formula, space group, case, method, result
CuZnO2, -, "(110)-oriented slab, about 8 Å thick ({110} on the underlying tetragonal axes), with Ge for the outermost Cu", PBEsol, EA 4.82 eV
NiZnSb, F-43m, "(110) surface, 4.1 Å film", PBEsol, average nearest-neighbor distance 2.400 angstrom; height difference between the highest and lowest nuclei in the film 2.388 angstrom; minimum interatomic distance 2.337 angstrom